First-principles data

amorphous InGaZnO_x (In/Ga/Zn molar ratio 4/1/1), In atom (with a share of the trapped electrons; neighbours O at 2.14, 2.15, 2.20 and 2.22 Å; nearest metal In at 3.02 Å; 1.61 Å from the defect) at an O vacancy (charge 0; the missing O was bonded to 4 In; nearest metals In at 1.6 Å, In at 2.0 Å, In at 2.2 Å, In at 2.6 Å and Ga at 3.7 Å) | DFT (r2SCAN) (remark: not checked against measurements; a learned potential made the glass; it may ionize in a larger cell; with the core hole its sign may differ) | initial-state In 1s binding-energy shift (relative to its element's mean in the defect-free film): 0.36 eV | initial-state In 1s binding-energy shift (relative to the same atom without the defect): 0.68 eV